| formula | case | method | remark | result |
|---|---|---|---|---|
| pristine (100) surface of TiN | reaction [C2H3O2]* + Ru(tmm)(CO)3 → [C2H3O2]Ru(tmm)(CO)2* + CO (Ru(tmm)(CO)3 = tricarbonyl(trimethylenemethane)ruthenium) at a full inhibitor layer of acetic acid (bound by AcOH → C2H3O2* + ½ H2; 5.6 per nm²), 1.78 nm² surface unit cell, gas-phase pressure of 10 Pa | transition-state theory on r2SCAN+rVV10 | not checked against measurements; from a constrained structure, not a true saddle; with estimated vibrations | log10 of the pre-exponential factor for the reaction from the adsorbed state in s⁻¹ at 250 °C 11.3; log10 k_fwd (k_fwd in s⁻¹, adsorbed reactant) at 250 °C -27.2 |
| amorphous Si3N4 with 4.3 NH2 and 4.3 NH per nm² | reaction [C4H8O]* + Mo(PhEt)2 → [C4H8O]Mo(PhEt)* + PhEt (Mo(PhEt)2 = bis(ethylbenzene)molybdenum) at a full inhibitor layer of butanal (bound by butanal → C4H8O*; 0.9 per nm²), 1.16 nm² cell, gas at 10 Pa | transition-state theory on rev-vdW-DF2//r2SCAN+rVV10 | not checked against measurements; crowded by its periodic images; from a constrained structure, not a true saddle; its edge-sharing tetrahedra may be unusually reactive; one patch of a glass that a learned potential made; the slab has a lower form; with estimated vibrations | log10 k_fwd (k_fwd in s⁻¹, adsorbed reactant) at 250 °C -9.1 |